Simulation summary

ZrRu₃O₈ (Immm, orthorhombic) / vdW-DF / density of states within about 0.4 eV of the Fermi energy 0.646 states/eV per atom
SrPd₄Ag (F-43m, cubic) / r2SCAN+SOC / density of states within about 0.4 eV of the Fermi energy 0.593 states/eV per atom
Ti₆Mn₃Tl₂In (Cmmm, orthorhombic) / DFT (r2SCAN) / density of states within about 0.4 eV of the Fermi energy 0.566 states/eV per atom / max. Γ phonon freq. (computed cell) 300.5 cm-1 / mixing energy relative to Ti₂MnIn and Ti₂MnTl in the P4/mmm structure 1.299 meV atom⁻¹
hexagonal close-packed Al / hybrid DFT (HSE06) (remark: doubtful: differences from other cells or methods may come from unequal k-meshes, smearings or other settings) / density of states within about 0.4 eV of the Fermi energy 0.370 states/eV per atom
Ga₂Al₂N₃As (Pm, monoclinic) / OFR2 / density of states within about 0.4 eV of the Fermi energy 0.030 states/eV per atom
Ta₂Nb₂NiPd (P4mm, tetragonal) / DFT-LDA / density of states within about 0.4 eV of the Fermi energy 0.775 states/eV per atom
ZrMo2Se8 (C2/m) / DFT-LDA / density of states within about 0.4 eV of the Fermi energy 0.567 states/eV per atom
IrNiCu₄ (P4/mmm, tetragonal) / DFT-LDA / density of states within about 0.4 eV of the Fermi energy 0.826 states/eV per atom
Sr₃Ca₃CoCu₂Al₃ (Cm, monoclinic), at 1 GPa / hybrid DFT (HSE06) / density of states within about 0.4 eV of the Fermi energy 0.704 states/eV per atom
La₂Y₂GePTe₂ (P2/m, monoclinic) / DFT (r2SCAN) / density of states within about 0.4 eV of the Fermi energy 0.300 states/eV per atom / max. Γ phonon freq. (computed cell) 262.3 cm-1 / mixing energy relative to La₄GePTe₂ and Y₄GePTe₂ in the P2/m structure 27.34 meV atom⁻¹
LaYZnGa (Imm2) / HISS+SOC / density of states within about 0.4 eV of the Fermi energy 0.546 states/eV per atom
MoW₂Ru₉ (P-3m1, trigonal) / hybrid DFT (HSE06) / density of states within about 0.4 eV of the Fermi energy 0.698 states/eV per atom
Ti₂CN (P3m1, trigonal) / DFT (r2SCAN) / density of states within about 0.4 eV of the Fermi energy 0.299 states/eV per atom
VCrW (Fmm2, orthorhombic) / LAK / density of states within about 0.4 eV of the Fermi energy 0.589 states/eV per atom
NbTa₂ (Fd-3m, cubic) / DFT-LDA / density of states within about 0.4 eV of the Fermi energy 1.135 states/eV per atom
LiSeS₇ (Cm, monoclinic) / DFT-LDA / density of states within about 0.4 eV of the Fermi energy 0.222 states/eV per atom / mixing energy relative to LiSe₈ and LiS₈ in the C2/m structure 2.423 meV atom⁻¹